Crystal, Symmetry, Functional, Volume per atom [Å^3/atom]
Ag2Fe3HfAs4, P21/c, r2SCAN+rVV10, 15.7